Calculated properties

Crystal & Symmetry & Method & Wavenumber of the lowest-lying optical phonon at the Brillouin zone centre (negative if imaginary) [cm-1] \\
\hline
Ga5AlN3P3 & P3m1 & PET-MAD-S 1.6 (machine-learned potential) & 56.32 \\